DFT results

At the r²SCAN level, an O vacancy with 2 N in place of 2 O beside it near the interface of orthorhombic HfO2(100) on amorphous SiO2 (0.7 Å into the orthorhombic HfO2 from interface 1) (remark: one site in one model; involves a charge at which two N have bonded as N2 or its anion; the defect moves or rebonds away from this site; includes a wider rearrangement of the stack; the same calculation in HSE06 missed its lab check) shows a transition level above valence band of orthorhombic HfO2 (+4/+3) of 1.54 eV and a transition level above valence band of orthorhombic HfO2 (+3/0) of 2.67 eV.